Computed values

Crystal & Symmetry & System & Theory & Result & expt. \\
\hline
orthorhombic magnesium metasilicate (MgSiO$_{3}$) & Fmmm, No. 69 & - & r²SCAN & energy of formation -2.88 eV/atom & MgSiO3 (enstatite, Pbca): formation enthalpy = -1545.6 kJ/mol (298.15 K) \\
rhombohedral Ti$_{7}$B$_{10}$C$_{2}$ & R$\bar{3}$m, No. 166 & - & r²SCAN & density 4.61 g/cm³; energy above competing phases 7 meV/atom; cohesive energy 6.87 eV/atom; states at Fermi level 0.14 per eV per atom & - \\
ZnGa2As2 & Pm & - & r²SCAN+rVV10 & energy of formation -0.33 eV/atom & - \\
triclinic Fe$_{3}$MnSm$_{2}$Ba$_{2}$O$_{11}$ & P1, No. 1 & - & r²SCAN & spin polarisation of a current along its best direction 0.00 %; largest altermagnetic splitting 0.00 eV; mean altermagnetic splitting 0.000 eV; lead of the best altermagnetic order over the best other -9.9 meV per magnetic atom & - \\
ScOsO4 & P-421m & - & HSE & mean altermagnetic splitting in HSE06 0.109 eV & - \\
monoclinic Cr$_{2}$TiZrGe$_{2}$ & P2$_{1}$/m, No. 11 & double counting: fixed, bands: r2scan, kelvin: 600 & r²SCAN+DMFT at 600 K with a fixed double counting & magnetic ions' share of the states at the poorer edge of the gap by DMFT, taken as 0 if there is no gap or a wide band sets it 0.00 % & - \\
orthorhombic VZrGe$_{2}$ & Pnnm, No. 58 & - & r²SCAN & volume 16.7 Å³/atom & - \\
orthorhombic silver(III) oxide (Ag$_{2}$O$_{3}$) & Fdd2, No. 43 & - & r²SCAN & computed band gap 0.70 eV & - \\
tetragonal Bi$_{15}$Mn$_{7}$Ca$_{38}$N$_{15}$ & P4/mmm, No. 123 & - & r²SCAN+rVV10 & largest atomic moment 3.65 μB; magnetisation 0.00 T; lead of parallel spins over the best other order -157 meV per magnetic atom & - \\
orthorhombic Ga$_{3}$In$_{4}$P$_{3}$Se$_{6}$ & F222, No. 22 & (120) surface plane & r²SCAN+rVV10 & surface energy 0.65 J/m2 & - \\
monoclinic WIrAu$_{2}$Se$_{6}$ & P2$_{1}$, No. 4 & - & r²SCAN+rVV10 & energy of formation -0.23 eV/atom & - \\
rhombohedral TiZrBe$_{2}$O$_{6}$ & R$\bar{3}$, No. 148 & - & r²SCAN & bulk modulus 223 GPa & - \\